am-InGaZnO4, In atom (bonded to 5 O; 2.66 Å from the defect) at interstitial H (charge +1; as a hydroxyl; nearest metals Ga at 2.3 Å, In at 2.7 Å, In at 2.8 Å, Ga at 2.8 Å and In at 3.0 Å); LAK on r2SCAN geometries (remark: such values missed their lab check, which had only other elements; a learned potential made the glass); ¹¹⁵In C_Q -188 MHz